{"compound": "CsAcSe2", "space_group": "P63/mmc", "method": "LDA", "E_form [eV per atom]": -1.81}
{"compound": "ordered FrTlI1.5Br0.5", "space_group": "Pm, monoclinic", "method": "HSE06", "computed energy gap [eV]": 3.75}
{"compound": "Co3Al2Ge", "space_group": "Cmmm, orthorhombic", "method": "r2SCAN", "lowest zone-centre optic mode frequency (negative when imaginary) [cm^-1]": 137.6}
{"compound": "wurtzite GaP", "space_group": "P63mc", "system": "+1% biaxial strain in the (11-20) plane", "method": "PBEsol", "remark": "doubtful", "relative permittivity ε_r (electronic contribution, averaged over directions)": 10.50, "zero-frequency electronic refractive index (directional average)": 3.240, "measured": "unstrained GaP (F-43m): electronic permittivity = 9.04 (300 K), refractive index = 3.31"}
{"compound": "stannite CuMn2InSe4", "system": "(001) in-plane biaxial strain of -2.25%, no out-of-plane cell relaxation", "method": "HSE06", "magnetic moment per atom [μB/atom]": 0.00}
{"compound": "CaMg2P2", "space_group": "P-3m1, trigonal", "method": "r2SCAN+rVV10", "hole effective mass m_h* harmonically averaged over directions [m0]": 0.368}
{"compound": "Mg4RhAg", "space_group": "P4/mmm, tetragonal", "system": "at 3 gigapascals", "method": "LDA", "mean density of states in a window of roughly ±0.2 eV centred on E_F [states/eV per atom]": 0.281}
{"compound": "ordered GaSe0.75S1.25", "space_group": "P1, triclinic", "system": "under biaxial strain of +1.2% in the (001) plane", "method": "PBEsol", "energy difference ΔE with respect to the unstrained lattice [meV per atom]": 1.138, "mean in-plane stress σ_∥ (positive = tensile) [GPa]": 0.667}
{"compound": "Ru4Al3Sn", "space_group": "Im-3m, cubic", "method": "r2SCAN", "density [g/cc]": 8.889, "mean distance to the closest neighbouring atom [Å]": 2.636, "unit-cell parameter a [Å]": 6.088, "mean interatomic distance between aluminum and its 8 nearest neighbouring atoms [Å]": 2.636, "mean interatomic distance between tin and its 8 nearest neighbouring atoms [Å]": 2.636}
{"compound": "Sc2MgO4", "space_group": "R3m, rhombohedral", "method": "r2SCAN", "computed lowest direct bandgap [eV]": 3.840}
{"compound": "MgLa2Y", "space_group": "P4mm", "system": "-0.8% biaxial strain in the (001) plane", "method": "PBEsol", "mean density of states in a window of roughly ±0.2 eV centred on E_F [states/eV per atom]": 1.254, "mean magnitude of the group velocity on the Fermi surface [10⁵ m/s]": 2.838, "energy difference ΔE with respect to the unstrained lattice [meV per atom]": 0.285, "mean in-plane stress σ_∥ (positive = tensile) [GPa]": -0.220}
{"compound": "PtRu3", "space_group": "Pm-3m, cubic", "method": "r2SCAN", "mean atomic volume [Å³/atom]": 13.9}
{"compound": "TaTiSi2", "space_group": "Amm2", "method": "r2SCAN+SOC", "computed energy gap [eV]": 0.00}
{"compound": "RbCdInBr6", "space_group": "P312, trigonal", "method": "SevenNet-l3i5 (machine-learned potential)", "mean atomic volume [Å³/atom]": 38.8}
{"compound": "Rb6H4IBr", "space_group": "C2/m, monoclinic", "method": "r2SCAN", "density [g/cc]": 2.997, "mean distance to the closest neighbouring atom [Å]": 3.131, "unit-cell parameter a [Å]": 23.73, "b [Å]": 4.547, "c lattice constant [Å]": 7.874, "conventional unit-cell parameter β [°]": 109.3}
{"compound": "Ag2MgSiS3Se", "space_group": "Cm, monoclinic", "method": "PBEsol", "bulk modulus B_0 [GPa]": 64}
{"compound": "TaTiV2N4", "space_group": "Pmm2", "method": "HSE12s", "mean density of states in a window of roughly ±0.2 eV centred on E_F [states/eV per atom]": 0.395}
{"compound": "CuAgS2C2O6F6", "space_group": "R3, rhombohedral", "method": "HSE06+D3(BJ)", "E_form [eV per atom]": -1.30}
{"compound": "wurtzite CdSe", "space_group": "P63mc, hexagonal", "system": "under biaxial strain of +2% in the (10-10) plane", "method": "HSE06", "c lattice constant [Å]": 7.230, "density [g/cc]": 5.376, "mean distance to the closest neighbouring atom [Å]": 2.666, "minimum first-shell coordination distance d_min of Cd [Å]": 2.666, "largest Cd–ligand distance in the first coordination shell [Å]": 2.691, "(10-10) out-of-plane strain [%]": -2.058, "measured": "unstrained CdSe (hexagonal, P63mc): a = 4.309, c = 7.034 Å, density = 5.672 g/cm³ (single crystal)"}
{"compound": "La2Cu2GeAl", "space_group": "P-6m2, hexagonal", "method": "PBEsol", "remark": "without LO-TO splitting", "highest optical phonon frequency at Γ [cm^-1]": 282}
{"compound": "Ba3SrBi2O", "space_group": "Immm, orthorhombic", "method": "HSE12+SOC", "polycrystalline shear wave velocity [km s⁻¹]": 1.923, "Debye temperature derived from elastic moduli [K]": 193.0}
{"compound": "KScTi2O6", "space_group": "Imm2, orthorhombic", "method": "PBEsol", "remark": "doubtful", "m_e* [m0]": 1.30}
{"compound": "NaRb4NBr2", "space_group": "R-3m, rhombohedral", "method": "PBEsol", "E_form [eV per atom]": -0.57}
{"compound": "Cu2ZnIn2Se5", "space_group": "Cm, monoclinic", "method": "r2SCAN", "mean interatomic distance between selenium and its 4 nearest neighbouring atoms [Å]": 2.510}